When lithium cadmium silicide (Li₂CdSi) (F4̄3m) is calculated with r2SCAN+rVV10, the energy of formation is -0.23 eV per atom. We ran r2SCAN+U on cobalt tantalum oxide (CoTaO₄) (I4₁md) (spin-paired calculation) and found that its energy of formation is -2.30 eV per atom.